OFR2 run on yttrium tantalum germanide (YTaGe) (space group P4/nmm), Sb replacing Ge (Sb(Ge)), 1-in-8 replacement (remark: doubtful: it includes the strain energy of another functional's geometry) finished: substitution energy = 0.14 eV
MS1 run on yttrium indium oxide (Y₉In₃O₂) (space group P-3m1), Pb replacing In (Pb(In)) (site 1 of 2), 1-in-6 replacement finished: density of states within about 0.4 eV of the Fermi level = 0.809 states/eV per atom
PBEsol run on PtPdTe₂Se₂ (space group Pc) finished: lattice constant a = 6.365 Å, lattice constant b = 6.344 Å, lattice constant c = 6.358 Å
PBEsol run on YIr4Ge6 (space group I-42m) finished: bulk modulus = 169 GPa
SCAN+rVV10 run on Nb-Mo compound Nb₄Mo₅ (space group P-3m1), neutral missing Mo atom (v(Mo)) (next to 1 Mo and 7 Nb), in the niobium-rich limit, using a cell of 36 atoms (remark: doubtful: it includes the strain energy of another functional's geometry) finished: formation energy = 3.12 eV
HSE06 run on La2GeMoO8 (space group I-4) finished: calculated widest gap near the Fermi level = 3.918 eV, calculated gap between filled and empty levels = 3.918 eV
PBEsol run on Y4PdS2 (space group Cmcm), neutral Pd vacancy, 28-atom cell (remark: doubtful: it relaxed to a cell whose proportions differ from the given one's by over 8%) finished: density of states within about 0.4 eV of the Fermi level = 0.741 states/eV per atom
PBEsol run on GaAlO2 (space group R-3m), Pb substituting for Al, 25% Pb finished: density of states within about 0.4 eV of the Fermi level = 0.136 states/eV per atom
optB88-vdW run on mitrofanovite Pt₃Te₄ (space group R-3m) finished: density of states within about 0.4 eV of the Fermi level = 0.343 states/eV per atom
PBEsol run on beta-germanium nitride, Fe replacing Ge (Fe(Ge)), 1-in-18 replacement finished: substitution energy = 2.30 eV
vdW-DF-cx run on magnesium ruthenium cobalt antimonide (Mg₂RuCoSb₂) (space group C2/c), neutral missing Co atom (v(Co)), 24-atom supercell, elemental reference states (remark: doubtful: it includes the strain energy of another functional's geometry) finished: formation energy = 0.14 eV
rVV10 run on manganese cobalt oxide (Mn₂CoO₆) (space group C2/m) (remark: not the ground state) finished: density of states within about 0.2 eV of the Fermi level = 0.530 states/eV per atom, spin polarisation near the Fermi level = -26.59 %, largest spin moment on one atom = 2.526 μB
PBEsol run on Pt-Au-Cu-In compound PtAuCuIn (space group I-4m2) finished: density of states within about 0.4 eV of the Fermi level = 0.302 states/eV per atom
PBEsol run on Co-Au-Sn compound CoAuSn₄ (space group P4/mmm) finished: density of states within about 0.4 eV of the Fermi level = 0.499 states/eV per atom, shear modulus (Hill average) = 25.50 GPa, Young's modulus (Hill average) = 69.82 GPa, elastic constant C11 = 125.3 GPa, elastic constant C12 = 77.60 GPa, elastic constant C13 = 65.61 GPa
PBEsol run on Ag-Cu-In-Bi compound AgCuIn₂Bi₂ (space group F222), neutral Bi on the Ag site (Bi(Ag)), supercell size: 36 atoms finished: density of states within about 0.4 eV of the Fermi level = 0.378 states/eV per atom
HISS run on rubidium yttrium scandium sulfide (Rb₂YScS₄) (space group P-3m1), (11-20)-oriented surface, d_slab = 9.8 Å finished: ionization energy = 5.04 eV